* orthorhombic Si6 Ta1 V2 (C222): r2SCAN ΔE$_f$ -0.43 eV/atom
* CdZnTe2 (Aem2): vdW-DF-C09 (remark: doubtful: it includes the strain energy of another functional's geometry) ΔE$_f$ -0.23 eV/atom